Simulation summary

hybrid DFT (HSE06) gives Ni substituting for Cu in Hf4CuGaC2 (P-6m2) (1 in 4) (remark: doubtful: it includes the strain energy of another functional's geometry) a substitution energy E_sub of -0.43 eV. DFT (LDA) gives an In substitutional on Zn in zinc silicon nitride (I4̄2d) (1 in 8) (remark: doubtful: it includes the strain energy of another functional's geometry) a substitution energy E_sub of 2.97 eV. DFT (r2SCAN) predicts that a Ga substitutional on Sc (next to 3 As, 2 S and 1 Sb) in Sc₆SbAs₃S₂ (P1̄) (1 in 18) has a substitution energy E_sub of 3.19 eV. MACE-MPA-0 (machine-learned potential) predicts that a Si substitutional on Sn (site 1 of 2) in ordered Sn₀.₅Ge₀.₅ (P4̄m2) (1 in 16) has a substitution energy E_sub of 0.16 eV. hybrid DFT (HSE06) predicts that Te substituting for P (site 1 of 5) in GaAl5P5As (Pm) (1 in 10) has a substitution energy E_sub of 1.66 eV. DFT (PBEsol) predicts that a Bi substitutional on Sb in Ni₂AuInSb (P3m1) (1 in 6) has a substitution energy E_sub of 0.78 eV. r²SCAN+D3(BJ)-ATM predicts that an I substitutional on Te in LuAgTe₂ (P3̄m1) (1 in 18) has a substitution energy E_sub of 0.39 eV. hybrid DFT (HSE06) predicts that Co substituting for In in CuAu-ordered CuInS2 (P-4m2) (1 in 8) (remark: doubtful: it includes the strain energy of another functional's geometry) has a substitution energy E_sub of 0.57 eV.